Calculated properties

According to HSE06 hybrid DFT, interstitial O in delafossite AgAlO2 (R-3m) (remark: further charges may be stable) has an ε(0/2-) − E_v of 2.42 eV and an E_c − ε(0/2-) of 0.38 eV.